Relaxed structures from a DFT study of CH3CH2OH adsorbed on Ru(0001) precovered with 5.9 Cl per nm²

They can include metastable forms and reference structures, such as a clean host or a free molecule. Learned potentials proposed many of the starting structures, and made any amorphous part.

A slab (C2Cl6H6ORu64), relaxed in rev-vdW-DF2 with the first 32 atoms held:
79
Lattice="10.8425 0 0 -5.4212 9.3898 0 0 0 25" pbc="T T F"
Ru 0 1.565 6
Ru 2.711 1.565 6
Ru 5.421 1.565 6
Ru 8.132 1.565 6
Ru -1.355 3.912 6
Ru 1.355 3.912 6
Ru 4.066 3.912 6
Ru 6.777 3.912 6
Ru -2.711 6.26 6
Ru 0 6.26 6
Ru 2.711 6.26 6
Ru 5.421 6.26 6
Ru -4.066 8.607 6
Ru -1.355 8.607 6
Ru 1.355 8.607 6
Ru 4.066 8.607 6
Ru 1.355 0.783 8.138
Ru 4.066 0.783 8.138
Ru 6.777 0.783 8.138
Ru 9.487 0.783 8.138
Ru 0 3.13 8.138
Ru 2.711 3.13 8.138
Ru 5.421 3.13 8.138
Ru 8.132 3.13 8.138
Ru -1.355 5.477 8.138
Ru 1.355 5.477 8.138
Ru 4.066 5.477 8.138
Ru 6.777 5.477 8.138
Ru -2.711 7.825 8.138
Ru 0 7.825 8.138
Ru 2.711 7.825 8.138
Ru 5.421 7.825 8.138
Ru 2.714 6.257 10.248
Ru 0.008 1.574 10.28
Ru 2.71 1.569 10.285
Ru 5.432 1.568 10.27
Ru 8.136 1.571 10.285
Ru -1.348 3.904 10.293
Ru 1.355 3.905 10.288
Ru 4.067 3.907 10.274
Ru 6.785 3.908 10.284
Ru 0.003 6.239 10.276
Ru 5.427 6.245 10.277
Ru -2.705 6.255 10.252
Ru -4.052 8.61 10.265
Ru -1.359 8.607 10.27
Ru 1.362 8.611 10.262
Ru 4.065 8.613 10.263
Ru 6.769 0.75 12.322
Ru 1.34 0.758 12.326
Ru 4.077 0.757 12.317
Ru 9.502 0.763 12.32
Ru 2.736 3.126 12.334
Ru 8.106 3.104 12.35
Ru 5.386 3.153 12.334
Ru -1.379 5.488 12.329
Ru 1.388 5.496 12.324
Ru 4.043 5.496 12.318
Ru 6.799 5.488 12.326
Ru -2.711 7.794 12.319
Ru 0.004 7.836 12.295
Ru 2.711 7.807 12.304
Ru 5.429 7.848 12.294
Ru 0.012 3.145 12.372
Cl -2.696 6.296 14.28
Cl 2.722 6.374 14.281
Cl 0.053 9.233 14.287
Cl 5.434 9.328 14.266
Cl 4.03 2.994 14.391
O -0.051 3.049 14.54
Cl 7.836 2.785 14.693
H -1.021 2.918 14.755
H 1.577 4.036 15.275
H 0.058 4.978 15.35
C 0.507 3.982 15.508
C 0.264 3.465 16.91
H 0.719 2.473 17.044
H -0.811 3.395 17.129
H 0.715 4.156 17.638

A slab (C2Cl6H6ORu64), relaxed in rev-vdW-DF2 with the first 32 atoms held:
79
Lattice="10.8425 0 0 -5.4212 9.3898 0 0 0 25" pbc="T T F"
Ru 0 1.565 6
Ru 2.711 1.565 6
Ru 5.421 1.565 6
Ru 8.132 1.565 6
Ru -1.355 3.912 6
Ru 1.355 3.912 6
Ru 4.066 3.912 6
Ru 6.777 3.912 6
Ru -2.711 6.26 6
Ru 0 6.26 6
Ru 2.711 6.26 6
Ru 5.421 6.26 6
Ru -4.066 8.607 6
Ru -1.355 8.607 6
Ru 1.355 8.607 6
Ru 4.066 8.607 6
Ru 1.355 0.783 8.138
Ru 4.066 0.783 8.138
Ru 6.777 0.783 8.138
Ru 9.487 0.783 8.138
Ru 0 3.13 8.138
Ru 2.711 3.13 8.138
Ru 5.421 3.13 8.138
Ru 8.132 3.13 8.138
Ru -1.355 5.477 8.138
Ru 1.355 5.477 8.138
Ru 4.066 5.477 8.138
Ru 6.777 5.477 8.138
Ru -2.711 7.825 8.138
Ru 0 7.825 8.138
Ru 2.711 7.825 8.138
Ru 5.421 7.825 8.138
Ru 5.427 1.548 10.283
Ru 0.007 1.574 10.274
Ru 2.721 1.563 10.27
Ru 8.135 1.564 10.263
Ru -1.342 3.912 10.292
Ru 1.359 3.909 10.294
Ru 4.052 3.912 10.271
Ru 6.793 3.914 10.264
Ru 0.001 6.246 10.271
Ru -2.702 6.262 10.267
Ru 2.714 6.258 10.265
Ru 5.422 6.257 10.26
Ru -4.053 8.6 10.266
Ru -1.353 8.61 10.284
Ru 1.36 8.614 10.278
Ru 4.068 8.599 10.26
Ru 1.354 0.759 12.31
Ru 4.05 0.803 12.347
Ru 6.814 0.81 12.345
Ru 9.5 0.756 12.302
Ru 2.711 3.094 12.341
Ru 8.129 3.101 12.323
Ru 5.419 3.153 12.285
Ru -1.385 5.498 12.339
Ru 1.368 5.502 12.325
Ru 4.083 5.472 12.32
Ru 6.753 5.478 12.307
Ru -2.699 7.793 12.338
Ru 0.027 7.831 12.314
Ru 2.704 7.809 12.317
Ru 5.42 7.836 12.306
Ru -0.004 3.142 12.364
Cl 5.374 4.825 14.282
Cl 1.468 7.059 14.278
Cl 5.39 9.271 14.273
Cl 3.294 1.882 14.399
Cl 7.52 1.984 14.433
Cl -2.054 6.656 14.401
O -0.139 2.993 14.55
H -1.058 2.738 14.787
H 1.426 4.101 15.235
C 0.405 3.877 15.574
H -0.176 4.814 15.584
H 0.987 2.252 16.874
C 0.393 3.176 16.913
H -0.633 2.926 17.223
H 0.822 3.838 17.679

A slab (C2Cl6H6ORu64), relaxed in rev-vdW-DF2 with the first 32 atoms held:
79
Lattice="10.8425 0 0 -5.4212 9.3898 0 0 0 25" pbc="T T F"
Ru 0 1.565 6
Ru 2.711 1.565 6
Ru 5.421 1.565 6
Ru 8.132 1.565 6
Ru -1.355 3.912 6
Ru 1.355 3.912 6
Ru 4.066 3.912 6
Ru 6.777 3.912 6
Ru -2.711 6.26 6
Ru 0 6.26 6
Ru 2.711 6.26 6
Ru 5.421 6.26 6
Ru -4.066 8.607 6
Ru -1.355 8.607 6
Ru 1.355 8.607 6
Ru 4.066 8.607 6
Ru 1.355 0.783 8.138
Ru 4.066 0.783 8.138
Ru 6.777 0.783 8.138
Ru 9.487 0.783 8.138
Ru 0 3.13 8.138
Ru 2.711 3.13 8.138
Ru 5.421 3.13 8.138
Ru 8.132 3.13 8.138
Ru -1.355 5.477 8.138
Ru 1.355 5.477 8.138
Ru 4.066 5.477 8.138
Ru 6.777 5.477 8.138
Ru -2.711 7.825 8.138
Ru 0 7.825 8.138
Ru 2.711 7.825 8.138
Ru 5.421 7.825 8.138
Ru 0.005 1.573 10.281
Ru 2.703 1.57 10.282
Ru 5.429 1.565 10.263
Ru 8.138 1.568 10.285
Ru -1.344 3.906 10.291
Ru 1.357 3.903 10.294
Ru 4.063 3.904 10.257
Ru 6.789 3.906 10.275
Ru 0.004 6.245 10.279
Ru -2.703 6.257 10.25
Ru 2.718 6.261 10.264
Ru 5.42 6.255 10.276
Ru -4.055 8.608 10.267
Ru -1.361 8.612 10.268
Ru 1.369 8.609 10.268
Ru 4.067 8.61 10.268
Ru 1.34 0.76 12.327
Ru 4.075 0.77 12.312
Ru 6.757 0.771 12.319
Ru 9.5 0.761 12.323
Ru 2.733 3.137 12.336
Ru 5.408 3.147 12.31
Ru 8.109 3.107 12.344
Ru 4.067 5.449 12.316
Ru -1.381 5.49 12.328
Ru 1.381 5.508 12.329
Ru 6.807 5.495 12.312
Ru -2.713 7.798 12.317
Ru -0.01 7.847 12.295
Ru 2.705 7.791 12.326
Ru 5.417 7.843 12.307
Ru 0.01 3.144 12.374
Cl 5.319 0.066 14.28
Cl 4.114 3.857 14.286
Cl -2.689 6.301 14.28
Cl 5.422 9.323 14.264
Cl 1.992 6.741 14.384
O -0.069 3.027 14.541
Cl 7.813 2.795 14.688
H -1.039 2.889 14.75
H 1.532 4.069 15.268
H -0.039 4.884 15.505
C 0.485 3.915 15.553
H 0.895 2.308 16.941
C 0.362 3.268 16.916
H -0.692 3.096 17.182
H 0.8 3.932 17.676

A slab (C2Cl6H6ORu64), relaxed in rev-vdW-DF2 with the first 32 atoms held:
79
Lattice="10.8425 0 0 -5.4212 9.3898 0 0 0 25" pbc="T T F"
Ru 0 1.565 6
Ru 2.711 1.565 6
Ru 5.421 1.565 6
Ru 8.132 1.565 6
Ru -1.355 3.912 6
Ru 1.355 3.912 6
Ru 4.066 3.912 6
Ru 6.777 3.912 6
Ru -2.711 6.26 6
Ru 0 6.26 6
Ru 2.711 6.26 6
Ru 5.421 6.26 6
Ru -4.066 8.607 6
Ru -1.355 8.607 6
Ru 1.355 8.607 6
Ru 4.066 8.607 6
Ru 1.355 0.783 8.138
Ru 4.066 0.783 8.138
Ru 6.777 0.783 8.138
Ru 9.487 0.783 8.138
Ru 0 3.13 8.138
Ru 2.711 3.13 8.138
Ru 5.421 3.13 8.138
Ru 8.132 3.13 8.138
Ru -1.355 5.477 8.138
Ru 1.355 5.477 8.138
Ru 4.066 5.477 8.138
Ru 6.777 5.477 8.138
Ru -2.711 7.825 8.138
Ru 0 7.825 8.138
Ru 2.711 7.825 8.138
Ru 5.421 7.825 8.138
Ru -0.003 1.571 10.279
Ru 2.717 1.573 10.266
Ru 5.428 1.56 10.265
Ru 8.143 1.559 10.264
Ru -1.336 3.911 10.291
Ru 1.353 3.9 10.289
Ru 4.067 3.912 10.268
Ru 6.776 3.918 10.269
Ru -2.705 6.252 10.269
Ru -0.007 6.252 10.274
Ru 2.726 6.257 10.268
Ru 5.423 6.26 10.29
Ru -4.065 8.595 10.272
Ru -1.349 8.608 10.266
Ru 1.355 8.606 10.264
Ru 4.072 8.607 10.27
Ru 9.492 0.741 12.328
Ru 1.39 0.786 12.293
Ru 4.057 0.775 12.314
Ru 6.782 0.798 12.313
Ru 5.437 3.115 12.318
Ru 8.127 3.101 12.301
Ru 2.743 3.161 12.333
Ru 4.068 5.447 12.337
Ru -1.391 5.482 12.346
Ru 1.34 5.494 12.306
Ru 6.8 5.495 12.33
Ru -2.699 7.834 12.322
Ru 0.016 7.822 12.318
Ru 2.687 7.814 12.311
Ru 5.389 7.842 12.343
Ru 0.004 3.121 12.37
Cl 2.789 0.13 14.288
Cl 6.828 2.275 14.281
Cl 1.29 7.11 14.281
Cl 3.465 4.256 14.397
Cl -2.741 5.757 14.381
Cl 4.691 9.05 14.44
O 0.16 2.802 14.536
H -0.117 1.882 14.747
H 0.167 4.681 15.328
C -0.179 3.688 15.643
H -1.275 3.717 15.751
H 1.605 3.209 16.768
C 0.515 3.219 16.903
H 0.184 2.208 17.188
H 0.269 3.898 17.733
